the reaction CH3CH(CH3)OH* → CH3CH(CH3)O* + H* on Rh(111) precovered with 9.9 CO per nm², 1.01 nm² cell; harmonic transition-state theory on RPBE//rev-vdW-DF2 (remark: may be too fast, as any rise to the separated fragments isn't counted; the reactant is unbound in this method, so this means little); log10 of the forward rate constant in s⁻¹ (200 °C) -3.9; log10 of the forward rate constant in s⁻¹ (300 °C) -1.0; log10 of the forward rate constant in s⁻¹ (400 °C) 1.0
Nb (Im$\bar{3}$m), freestanding 0.7-nm-thick (110)-oriented thin film, 3-atomic-layer-thick film; PBEsol + non-self-consistent spin-orbit coupling on rescaled r2SCAN geometries; density of states at the Fermi level 1.27 states/(eV atom)